{"formula": "vacant Ga site near the interface of pseudomorphic Al0.5Ga0.5N on GaN(0001)", "case": "4.1 Å into the Al0.5Ga0.5N from interface 1, the Ga face, (0001), of GaN against Al0.5Ga0.5N, at a site bonded to 4 N", "xc": "HSE", "remark": "one site in one model; this method missed its lab check", "transition level above valence band of Al0.5Ga0.5N (-1/-2) [eV]": 2.05, "transition level below conduction band of Al0.5Ga0.5N (-1/-2) [eV]": 2.09, "transition level above valence band of GaN (-2/-3) [eV]": 2.13, "transition level below conduction band of GaN (-2/-3) [eV]": 1.08, "transition level above valence band of Al0.5Ga0.5N (-2/-3) [eV]": 2.40, "transition level below conduction band of Al0.5Ga0.5N (-2/-3) [eV]": 1.74}